With GFN1-xTB (tight binding), we obtain for a 2D sheet of WSSe (ΔL/L_0 = +3% along the in-plane direction orthogonal to a shortest lattice vector, other dimensions clamped) (remark: without LO-TO splitting) a highest phonon wavenumber at q = 0 (without LO–TO splitting) of 404 cm⁻¹.